DFT-LDA predicts that VMoMnFeAl [R3m, #160] has a density of states within about 0.2 eV of the Fermi level of 0.584 states/eV per atom.

r2SCAN+D3(BJ)-ATM gives Nb5IrRh4 [P4/mmm, #123] a density of states within about 0.2 eV of the Fermi level of 0.790 states/eV per atom.